DFT results

tetragonal BeCr$_2$ (I4/mcm) by r2SCAN meta-GGA -> density 5.26 g/cm³, energy above competing phases 276 meV/atom, cohesive energy 3.45 eV/atom, states at Fermi level 0.36 per eV per atom
triclinic BiO$_5$Ti$_2$ (P-1) by r²SCAN+U+rVV10 -> density 6.25 g/cm³, energy above competing phases 40 meV/atom, states at Fermi level 0.04 per eV per atom